DFT results

According to r2SCAN with a full core hole, the O atom (of those within 4 Å) whose 1s level changes most at an O vacancy (charge +2) in a-InGaZnO (In:Ga:Zn = 1:3:6) (remark: such values missed their lab check; a learned potential made the glass; some sites aren't minima in HSE06; some sites include a lasting rearrangement of the glass) has a centroid of the O K-edge absorption (over 528 to 548 eV, with 1 eV broadening, calibrated to ZnO's measured peak, mean over the 3 sites where it's bonded to 1 In, 1 Ga and 1 Zn) of 538.47 eV, a centroid of the O K-edge absorption (over 528 to 548 eV, with 1 eV broadening, calibrated to ZnO's measured peak, mean over the 4 sites where it's bonded to 1 In, 1 Ga and 2 Zn) of 538.50 eV, a shift of the onset of the O K-edge absorption (relative to the same atom without the defect, mean over 17 sites) of -0.26 eV, a shift of the onset of the O K-edge absorption (relative to the same atom without the defect, lowest of 17 sites) of -1.11 eV, a shift of the onset of the O K-edge absorption (relative to the same atom without the defect, highest of 17 sites) of 0.44 eV and a scatter (1σ) of the shift of the onset of the O K-edge absorption (over 17 sites) of 0.45 eV. At the r2SCAN with half a core hole level, a hydroxyl's O at interstitial H (charge +1) in a-InGaZnO (In:Ga:Zn = 1:1:4) (remark: such values missed their lab check; a learned potential made the glass; some sites include a lasting rearrangement of the glass) shows a centroid of the O K-edge absorption (over 528 to 548 eV, with 1 eV broadening, calibrated to ZnO's measured peak, mean over the 4 sites where it's bonded to 1 In and 2 Zn) of 540.15 eV, a centroid of the O K-edge absorption (over 528 to 548 eV, with 1 eV broadening, calibrated to ZnO's measured peak, mean over the 3 sites where it's bonded to 3 Zn) of 540.16 eV, a shift of the onset of the O K-edge absorption (relative to the same atom without the defect, mean over 15 sites) of 1.95 eV, a shift of the onset of the O K-edge absorption (relative to the same atom without the defect, lowest of 15 sites) of 1.35 eV, a shift of the onset of the O K-edge absorption (relative to the same atom without the defect, highest of 15 sites) of 2.61 eV and a scatter (1σ) of the shift of the onset of the O K-edge absorption (over 15 sites) of 0.30 eV.